Simulation summary

crystal, case, functional, remark, "C 1s binding energy (referenced to the vacuum level of the adsorbate-free surface, calibrated to one measured line) [eV]"
α-cristobalite SiO2(101) with 4.9 single silanols per nm², "C atom (in C9H16HfN2; bonded to H, 2 C and Hf; one of 5 alike) of the adsorbed product of the step O-Hf(C5H5)(NMe2)2* + H → O-Hf(C5H5)(NMe2)(NMeCH2)* + H2 (earlier: HfCp(NMe2)3 binds at O-H and loses NMe2 as HNMe2), coverage 0.61 per nm²", r2SCAN ΔSCF on r2SCAN+rVV10 geometries, "its lab check passed, but had no case like this; the product may have lower forms", 290.15